Calculated properties

Hf1 Ir10 Ta5 [P2/m]; BEEF-vdW (remark: doubtful: it includes the strain energy of another functional's geometry); enthalpy of formation: -0.62 eV/atom